Simulation summary

Pt on Ga's site in zinc-blende GaAs (F-43m) (charge -2, spin 1/2, about Cs symmetry) was studied in HSE06 hybrid DFT, where its total net spin on arsenic atoms equals 0.41 electrons, its total net spin on gallium atoms equals 0.16 electrons and its total net spin on platinum atoms equals 0.43 electrons.